Compound & Symmetry & System & Functional & Remark & Result \\
\hline
individual platinum atom adsorbed on Mo(110) bearing a (2×1) adlayer of oxygen in threefold-coordinated hollows at half-monolayer coverage & - & including any reaction with the surface & DFT-PBEsol & the same calculation in r2SCAN+rVV10 missed its lab check; may include a change of the surface itself; it reacts with the surface, and a lower structure may well be missing; the program warned about an electronic state & binding energy against the free atom (positive if bound) 5.99 eV \\
amorphous SiO$_{2}$ with free OH at a surface density of 1.4 groups/nm² & - & recoil ejection of Si from the surface, kick along the outward normal to the Si atom, which has 4 Si-O bonds to the surface and lies 1.27 Å below the highest atom, 1.45 nm² cell at 0 K & r²SCAN+rVV10 on r²SCAN geometries & not checked against measurements; a learned potential made the glass & frozen-atom removal energy (to take neutral Si far away with every atom frozen) 19.60 eV \\
freestanding (001)-oriented ZrO$_{2}$ thin film 6 cation layers thick, cut from the ferroelectric orthorhombic Pca2_1 phase & - & polar axis c, 1×2 cell, with 2 × (OH⁻ added on the positive face and H⁺ added on the negative face), doped with 2 Gd for Zr and 1 O vacancy per 53 Å² cell, dopants in the outermost cation layer at the polarization's positive face & one-shot HSE06 on r²SCAN+rVV10 orbitals and geometries & not checked against measurements; includes a lasting rearrangement of the host & solution energy (taking up bixbyite Gd2O3 and giving off monoclinic ZrO2) -0.311 eV per Gd \\
NbC & Fm$\bar{3}$m, #225 & Ga diffusion by exchange with a vacancy, on Nb's site, paired with a vacancy of Nb & optB86b-vdW on r²SCAN geometries & not checked against measurements; activation energies built on it missed their lab check & migration barrier (in all three dimensions) 4.39 eV; top of the highest hop in which the guest moves (above the lowest guest-vacancy pair) 0.82 eV \\
alpha-Al2O3 & R-3c & N on O's site, net spin 1 μB at charge 0 and 0 μB at charge -1 & DD-r²SCAN & such values missed their lab check & relaxation energy (charge 0, from the geometry of charge -1) 1.59 eV; Huang Rhys factor (charge 0, from the geometry of charge -1) 22; effective phonon energy (charge 0, along the 0/-1 configuration coordinate) 66 meV; relaxation energy (charge -1, from the geometry of charge 0) 1.61 eV; Huang Rhys factor (charge -1, from the geometry of charge 0) 21; effective phonon energy (charge -1, along the 0/-1 configuration coordinate) 69 meV \\
Be-substituted Pbca Hf$_{0.5}$Zr$_{0.5}$O$_{2}$ (antipolar orthorhombic), Be/(all cations) = 3.12%, compensating O vacancy site fraction = 1.56% & - & clamped to the polar phase's (001) plane at +2% biaxial strain, in its own lowest orientation, one quasi-random Zr16Hf15BeO63 cell & r²SCAN+rVV10 & - & effective coordination number of Be 3.0; mean bond length of Be 1.567 Å; effective coordination number of Hf 6.7; mean bond length of Hf 2.139 Å; effective coordination number of Zr 6.7; mean bond length of Zr 2.157 Å \\
bare CoSi$_{2}$(111) slab whose topmost trilayer is Si–Co–Si & - & C atom (bonded to H and 2 C; one of 5 alike) of intact adsorbed aniline, coverage 0.91 per nm² & r²SCAN ΔSCF on r²SCAN+rVV10 geometries & not checked against measurements & core-level C 1s binding-energy shift (relative to C bonded to H and 2 C in gaseous aniline, a mean over 5 such atoms, after adding the adsorbate-free surface's work function) -0.16 eV; initial-state part of the C 1s shift (relative to C bonded to H and 2 C in gaseous aniline, a mean over 5 such atoms, after adding the adsorbate-free surface's work function) 1.82 eV; final-state (screening) part of the C 1s shift (relative to C bonded to H and 2 C in gaseous aniline, a mean over 5 such atoms, after adding the adsorbate-free surface's work function) -1.98 eV \\
cleavage of the Si-N bond in Si(OH)$_{3}$-NHSiH$_{3}$ (a Si3N4 model cluster) by aqueous F⁻ & - & 2 further explicit waters, etchant at 1 mol/L, associative path & PBE0-D3(BJ)/SMD//B3LYP-D4 & this method missed its lab check; the change with temperature is unreliable; ωB97M-V's Si-N barriers are far below those from measured etch rates & log10 of the Eyring rate per bond in s⁻¹ (80 °C, 1 mol/L of etchant) 3.8 \\